Simulation summary

crystal  space group  system  functional  remark  result
TiSnSe4  P2/m  sheet, 2 layers  DFT (LDA)  -  vacuum work function 5.97 eV
Hf2ZrTiS8  P2/m  free-standing 2D crystal, 3-layer-thick film  vdW-DF-C09  -  hole eff. mass (directional harmonic avg.) 0.225 m_e
Ga3Al3As2Sb4  Cm  -  DFT-PBEsol  -  heat of formation -0.16 eV atom⁻¹
NiCuAl2  P4/mmm  (110) slab, d_slab = 8.2 Å  DFT-PBE  -  vacuum work function 4.62 eV
CoAl  P4/mmm  ε_biaxial = -0.5%, strain plane (001)  DFT-PBE  doubtful  electronic DOS in a window of about ±0.4 eV centered on the Fermi energy 0.444 states/eV per atom
Ti2AgCu  P4mm  (110) slab, d_slab = 4.5 Å  DFT-PBEsol  -  γ_surf 1.86 J/m2
SrCdZnAs2  P3m1  (11-20) slab, d_slab = 6.5 Å  HSE06@PBE  -  calculated band gap E_g 1.00 eV
CoNiSi4  R-3m  neutral Ni interstitial, 24-atom cell, from the pure elements  PET-OMat-S (machine-learned potential)  -  defect formation enthalpy ΔH_f 0.27 eV